Simulation summary

charge-compensated Sc-doped tetragonal HfO2 (P42/nmc) with Sc on 12.5% of cation sites and vacancies on 3.12% of O sites, coherent with the (001) plane of the polar phase at 0% biaxial strain, in its own most stable orientation, one SQS supercell (Hf28Sc4O62) | r2SCAN meta-GGA (remark: not checked against measurements; the tetragonal cell is distorted, and is tetragonal only on average) | shortest lattice parameter of the pseudocubic cell 5.041 Å | intermediate axis length of the pseudocubic unit cell 5.073 Å | maximum pseudocubic lattice parameter 5.220 Å